Task: estimate the optB88-vdW result for GaZnIr2 (space group Cmmm).
Answer: density of states within about 0.4 eV of the Fermi energy 0.266 states/eV per atom

Q: What does r2SCAN give for Bi9La2Ca (space group P4/mmm)?
A: The density of states within about 0.4 eV of the Fermi energy is 0.539 states/eV per atom.

Task: estimate the PET-OMat-S (machine-learned potential) result for a neutral missing tellurium atom (next to 4 Zn) in Zn3MgSeTe3 (space group Pmm2) (32-atom cell, from the pure elements).
Answer: formation enthalpy 2.94 eV

Q: What does TASK give for a (010)-oriented Mg2GeO4 surface (space group Pbam) (13.5 Å film)?
A: The E_vac − E_CBM is 1.21 eV.

Task: estimate the r2SCAN+D3(BJ) result for substitutional lanthanum on the barium site in BaO (space group P42/mnm) (1 in 16) (remark: doubtful: it includes the strain energy of another functional's geometry).
Answer: energy of substitution -1.09 eV

Task: estimate the r2SCAN+SOC result for AlIrTaLi (space group F-43m).
Answer: electron band mass 0.34 mₑ

Q: What does HSE06 give for InLiRb2F6 (space group Fm-3m)?
A: The computed maximum gap around the Fermi energy is 7.791 eV and the computed E_gap (HOMO-LUMO) is 7.791 eV.

Task: estimate the LDA result for PdSiS2Se (space group C2/m).
Answer: computed maximum gap around the Fermi energy 0.952 eV and computed E_gap (HOMO-LUMO) 0.952 eV

Q: What does PBEsol give for a sheet of Sn3S2Se4?
A: The a is 3.751 Å, the b-axis length is 19.43 Å and the geometric thickness (center to center of the outermost atoms) is 3.265 Å.

Q: What does MACE-MPA-0 (machine-learned potential) give for the (0001) surface of IrZn2Ge (space group P63/mmc) (4.1 Å film)?
A: The surface energy is 1.13 J/m2.

Task: estimate the PBEsol+DMFT result for In7CrNi8 (space group Cmmm) (middle pair).
Answer: largest paramagnetic-state d-shell local moment at long times 4.132 μ_B and maximum instantaneous local moment of a d shell 4.253 μ_B

Task: estimate the r2SCAN+D3(BJ)-ATM result for a neutral missing barium atom in Mg2BaS3 (space group Immm) (30-atom cell, from the pure elements).
Answer: formation enthalpy 7.91 eV

Task: estimate the SevenNet-l3i5 (machine-learned potential) result for MnBaP (space group P4/nmm) (remark: doubtful: it relaxed to a cell whose proportions differ from the given one's by over 8%).
Answer: heat of formation -0.66 eV/atom

Task: estimate the r2SCAN+rVV10 result for a neutral zinc antisite on the silicon site in ZnNi9Si2 (space group P4/mmm) (48-atom cell, from the pure elements) (remark: doubtful: it includes the strain energy of another functional's geometry).
Answer: formation enthalpy 1.35 eV

Task: estimate the PBEsol result for Pt5Ge2 (space group C2/c).
Answer: heat of formation -0.35 eV/atom

Q: What does rVV10 give for a 2D slab of ScBr3 (space group R-3) (1 layer)?
A: The E_vac − E_CBM is 4.37 eV.

Task: estimate the r2SCAN result for substitutional manganese on the titanium site in PdTiGe (space group P31m) (1 in 9).
Answer: energy of substitution 1.11 eV

Task: estimate the r2SCAN result for a neutral manganese antisite on the nickel site (site 2 of 5) in Ni14FeMn (space group P4/mmm) (32-atom cell).
Answer: average outward breathing displacement of the defect's nearest neighbours 0.028 Å and maximum host-atom displacement Δr_max 0.034 Å

Task: estimate the r2SCAN result for substitutional mercury on the gallium site in Al3Ga2NiSc3 (space group P31m) (1 in 6).
Answer: energy of substitution 0.82 eV

Task: estimate the HSE06 result for substitutional sodium on the potassium site in KBrF6 (space group R-3m) (1 in 8).
Answer: computed maximum gap around the Fermi energy 5.207 eV and computed E_gap (HOMO-LUMO) 5.207 eV

Task: estimate the r2SCAN result for a (100)-oriented Cu2DySi2 surface (space group I4/mmm) (3.9 Å film) (remark: doubtful: the cell isn't fully relaxed).
Answer: total magnetic moment per atom 0.95 μB per atom

Task: estimate the r2SCAN result for a (101)-oriented slab of Cu3Ag2 (about 8 Å thick).
Answer: vacuum work function 4.30 eV

Q: What does PBEsol give for a substitutional rhodium impurity in β-Co (1 in 27)?
A: The a is 3.487 Å, the average bond length at the dopant site (12 nearest neighbors) is 2.500 Å and the volumetric strain based on volume per atom is 1.471 %.

Q: What does PBEsol give for Cu3SbTe3Se (space group Cm)?
A: The heat of formation is -0.05 eV/atom.

Task: estimate the HSE06 result for a (11-20)-oriented BiSrCsBr6 surface (space group P312) (7.6 Å film).
Answer: VBM depth below vacuum 6.91 eV

Task: estimate the HSE06 result for substitutional cadmium on the zinc site in defect chalcopyrite Al2ZnTe4 (1 in 5).
Answer: computed maximum gap around the Fermi energy 2.572 eV and computed E_gap (HOMO-LUMO) 2.572 eV

Q: What does AM05 give for a (10-10)-oriented MoVP2 surface (space group P-3m1) (5.4 Å film)?
A: The vacuum work function is 4.64 eV.

Q: What does r2SCAN+D3(BJ) give for substitutional arsenic on the sulfur site in MoWSSe3 (space group R3m) (1 in 4)?
A: The a is 3.288 Å, the cell length c is 37.91 Å, the average bond length at the dopant site (3 nearest neighbors) is 2.518 Å and the volumetric strain based on volume per atom is -0.378 %.

Measurements on SnBaO3 (Pm-3m) find an ionisation energy of 7.01 eV.
Task: estimate the HSE06 result for a (11-20)-oriented SnBaO3 surface (space group R-3) (11.4 Å film).
Answer: VBM depth below vacuum 6.52 eV

Task: estimate the PBEsol result for a (010)-oriented CdMg2O3 surface (space group Cc) (15.1 Å film).
Answer: VBM depth below vacuum 5.57 eV

Q: What does LDA give for the (10-10) surface of Mg2Tl (space group P-62m) (7.0 Å film) (remark: doubtful)?
A: The density of states within about 0.2 eV of the Fermi energy is 0.291 states/eV per atom.

Task: estimate the r2SCAN-L result for Ga2InTeSSe (space group Cm) (remark: doubtful: it includes the strain energy of another functional's geometry).
Answer: E_mix (ref. InGa2Te2Se and InGa2S2Se, both Cm) 8.426 meV atom⁻¹